* RhNiAl (Fmmm, #69): vdW-DF density of states N(E) averaged over approximately E<sub>F</sub> ± 0.4 eV 0.688 states/eV per atom
* MnAl<sub>3</sub> (I4/mmm, #139), point defect Zn<sub>Al</sub> (site 1 of 2), substituted fraction x = 1/27: PBEsol+DMFT largest screened d-shell local moment in the paramagnetic phase 1.698 μB, highest instantaneous on-site magnetic moment of the d electrons 2.397 μB
* trigonal Se (P3<sub>1</sub>21, #152), point defect Mn<sub>Se</sub>, doped with 5.56% manganese: rVV10 lattice parameter a 4.169 Å, unit-cell edge length c 5.054 Å, mean distance between the dopant and its 2 nearest neighbours 2.489 Å, relative change in mean atomic volume -4.835 %
* TaNiP (Pnma, #62), (010)-oriented surface, film thickness 3.6 Å: TM calculated energy band gap 0.00 eV
* In<sub>3</sub>Se<sub>2</sub>S<sub>2</sub> (C2/m, #12), (110)-oriented surface, film thickness 11.1 Å: r²SCAN+rVV10 E<sub>vac</sub> − E<sub>F</sub> 5.17 eV
* NbRh<sub>3</sub>In<sub>2</sub> (P4/mmm, #123): HSE12s density of states N(E) averaged over approximately E<sub>F</sub> ± 0.4 eV 0.424 states/eV per atom
* CaB12Sn (Fm-3m): hybrid DFT (HSE06) calculated largest energy gap near the Fermi level 0.924 eV, calculated ε(lowest unoccupied) − ε(highest occupied) 0.924 eV
* Pd<sub>4</sub>Cu<sub>3</sub>As (I4/mmm, #139), point defect Pd<sub>Cu</sub>[0] (next to 1 As, 5 Cu and 8 Pd), 32-atom cell, μ<sub>i</sub> = μ<sub>i</sub>(pure element): DFT (LDA) defect formation energy 0.12 eV
* Hf<sub>3</sub>Ti<sub>3</sub>Ge<sub>2</sub>Si (P-62m, #189): vdW-DF3-opt2 density of states N(E) averaged over approximately E<sub>F</sub> ± 0.2 eV 0.535 states/eV per atom
* Zn4SSe2Te (R3m), (11-20) surface, 6.0 Å film: hybrid DFT (HSE06) average nearest-neighbor distance ⟨d<sub>NN</sub>⟩ 2.396 Å, film thickness (nucleus to nucleus) 4.800 Å, shortest interatomic contact 2.272 Å
* InGa<sub>3</sub>Se<sub>3</sub>S, point defect Vac<sub>Se</sub>[0] (next to 3 Ga) in a sheet, 48-atom simulation cell: optB88-vdW conduction band minimum below the vacuum level 4.53 eV
* Pt<sub>3</sub>Ni<sub>7</sub> (Pmm2, #25), (110)-oriented surface, film thickness 8.4 Å: PET-OMat-S (machine-learned potential) surface formation energy 1.77 J/m2